First-principles data

r2SCAN meta-GGA gives CeSe₃Yb (Cmcm, No. 63) a density of states within about 0.2 eV of the Fermi level of 1.933 states/eV per atom. MEAM (force field) gives CoNi₃ (P4/mmm, No. 123) a bulk modulus of 198 GPa. HSE06+D3 gives a two-dimensional crystal of beta-CuI (P3̄m1, No. 164) (layer count 3) an electron affinity of 2.6 eV. Experimentally, CuI (F-43m) has an electron affinity of 3 eV. r²SCAN+rVV10 predicts that a two-dimensional crystal of 2H-S₂Sn (layer count 2) has a cleavage energy of 0.3 J/m². DFT-LDA gives the point defect Se_S (site 1 of 2) in AsS (P2₁2₁2₁, No. 19) (1/16 substitution) (remark: doubtful: it includes the strain energy of another functional's geometry) a substitution energy of 0.3 eV. HSE06 hybrid DFT gives the point defect Sn_W in BaO₁₂W₄ (Im3̄m, No. 229) (1/8 substitution) a density of states within about 0.4 eV of the Fermi level of 0.073 states/eV per atom. MEAM (force field) gives a (101) slab of Co₇Mn₃ (P4/mmm, No. 123) (slab thickness = 9.6 Å) (remark: not the ground state) a surface energy of 1.9 J/m². MACE-MPA-0 (machine-learned potential) predicts that the point defect Cd_Au in Au₂Cu (I4/mmm, No. 139) (1/18 substitution) has a substitution energy of -0.2 eV. PET-OMat-S+D3(BJ) (machine-learned potential) predicts that the neutral point defect Ga_In (site 7 of 7) in ordered In₀.₈₇₅Ga₀.₁₂₅Se₀.₇₅S₀.₂₅ (P3m1, No. 156) (supercell size: 48 atoms, reference: pure elements) has a formation energy of -0.1 eV. HSE06@PBE gives a (111) slab of cubic GeMg₂ (slab thickness = 7.4 Å) an ionization energy of 3.6 eV. optB88-vdW gives the neutral point defect Taᵢ in MoSSe₃Ta (P3m1, No. 156) (supercell of 48 atoms) a density of states within about 0.4 eV of the Fermi level of 0.341 states/eV per atom. DFT-LDA gives the (100) surface of Pb2SeTe (I41/amd) (6.3 Å film) an electron affinity of 3.5 eV.